We ran HSE06 hybrid DFT on (AsH3)(As4S4) (space group P1) and found that its computed minimum vertical gap between the valence and conduction bands is 2.94 eV.

When InB3P4 (space group I-42m) is calculated with r2SCAN meta-GGA, the ε_elec from r2SCAN is 10.50.

When the (10-10) face of 2H-AlP (against: water) is calculated with r²SCAN+rVV10, the ionization energy (IE) calculated with a semilocal XC functional is 5.90 eV and the χ (semilocal DFT) is 3.64 eV.

When CsZr5O2N4 (space group P-3m1) is calculated with r2SCAN meta-GGA, the shear elastic modulus is 95 GPa and the modulus of elasticity in tension is 242 GPa.

When Zn2GaS3I (space group Pnma) is calculated with HSE06+D3, the computed minimum vertical gap between the valence and conduction bands is 2.92 eV, the bandgap calculated with spin–orbit coupling (SOC) is 2.81 eV, the crystal density is 4.42 g cm⁻³ and the decomposition energy ΔE_d (compound minus competing phases) is 92 meV per atom.

We ran r2SCAN meta-GGA on the (110) surface of chalcopyrite MgSiAs2 (space group I-42d) and found that its E_vac − E_VBM is 5.5 eV.

We ran the study of adsorption in BEEF-vdW (on RPBE's structures) on the (0001) face of Hf2Zr2Hg2C3 (space group R-3m) and found that its BEEF-vdW ensemble spread of the O* binding energy is 0.21 eV.

We ran r²SCAN+rVV10, averaged at 300 K on MgGeO3 (space group R3c) and found that its average effective mass of holes is 2.61 m₀.

When AlTaO4 (space group I4_1md) is calculated with r²SCAN+rVV10, the bulk modulus B_0 is 243 GPa.

We ran r2SCAN meta-GGA on MgWO4 (space group Pbcn) and found that its magnetization M is 0.0 μB/atom.

We ran r²SCAN+U, at the ground state's structure on CaSiN2 (space group P2_12_12_1) and found that its estimated depth of the Ce³⁺ 5d level below the conduction band edge is 0.89 eV.

When the (101) face of TaCoSi (space group Pnma) (spin-unpolarized) is calculated with r2SCAN meta-GGA, the surface formation energy is 3.0 J m⁻².

When BiGaHf2Ti4O16 (space group P-1) is calculated with G0W0 from r²SCAN, the computed fundamental band gap from G₀W₀ is 3.70 eV.

We ran r2SCAN meta-GGA on Ni7Pt4Te (space group I4/mmm) and found that its shear elastic modulus is 45 GPa and its modulus of elasticity in tension is 114 GPa.

When Sc3MoO6 (space group Ia-3) is calculated with r²SCAN+U, the magnetization M is 0.0 μB/atom.

When the (001) surface of Rh2In3Sb (space group Fmm2) (sites: 2) is calculated with RPA, on RPBE's structures, the CO adsorption energy E_ads calculated within the random-phase approximation (RPA) is -0.53 eV.

We ran r2SCAN meta-GGA on SrBi7Cu7RuO8Se8 (space group Pm) and found that its volume per atom is 18 Å³/atom.

We ran r2SCAN meta-GGA on Ca4N2F (space group R-3m) and found that its crystal density is 2.60 g cm⁻³, its decomposition energy ΔE_d (compound minus competing phases) is 3 meV per atom, its cohesive energy per atom is 4.36 eV per atom and its electronic DOS g(E_F) is 0.11 per eV per atom.

We ran r2SCAN meta-GGA on Ca6Au2Si9 (space group Fmmm) and found that its magnetization M is 0.0 μB/atom.

When KPb2BiSe2S2 (space group C2/m) is calculated with r²SCAN+rVV10, the bulk modulus B_0 is 38 GPa.

We ran r2SCAN meta-GGA on CoNi3Si4 (space group Pm) and found that its shear elastic modulus is 91 GPa and its modulus of elasticity in tension is 236 GPa.

When YNb3O6 (space group P6_3/mcm) is calculated with r2SCAN meta-GGA, the shear elastic modulus is 111 GPa and the modulus of elasticity in tension is 274 GPa.

When Ni2CuH3 (space group I4/mmm) is calculated with r2SCAN meta-GGA, the bulk modulus B_0 is 194 GPa.

We ran r²SCAN0 on TlLaSc7In7F48 (space group R3) and found that its computed VBM–CBM gap is 8.3 eV.

We ran r2SCAN meta-GGA on SrLaAlGeO6 (space group P4/nmm) and found that its computed VBM–CBM gap is 4.2 eV.

When HfHg (space group P4/mmm) is calculated with r2SCAN meta-GGA, the volume per atom is 22 Å³/atom.

When ZrNbTe4 (space group P2/m) is calculated with r²SCAN+D4, the ΔE_f is -0.8 eV per atom.

We ran r²SCAN+rVV10 on CaMo3S4 (space group P-1) and found that its magnetization M is 0.0 μB/atom.

When CuMg4O5 (space group P-1) is calculated with r²SCAN+U, the volume per atom is 9 Å³/atom.

When Mg2ZnO3 (space group P-3m1) is calculated with HSE06 hybrid DFT, the HSE06 Fermi surface complexity factor for electrons is 1, the m_e* (HSE06, lightest direction) is 0.34 m₀, the HSE06 electron effective mass along the heaviest direction is 0.34 m₀, the assured electron complexity factor (HSE06) is 1, the assured DOS mass m_d* for electrons from HSE06 is 0.33 m₀ and the min[E_CB2(k) − E_CB1(k)] for k near the CBM (HSE06, up to 5 eV) is 3.22 eV.

We ran r2SCAN meta-GGA on YPdGa (space group Pnma) and found that its crystal density is 7.49 g cm⁻³, its decomposition energy ΔE_d (compound minus competing phases) is -44 meV per atom, its cohesive energy per atom is 4.63 eV per atom and its electronic DOS g(E_F) is 0.56 per eV per atom.

We ran r2SCAN meta-GGA on W8TcSi (space group P4mm) and found that its volume per atom is 15 Å³/atom.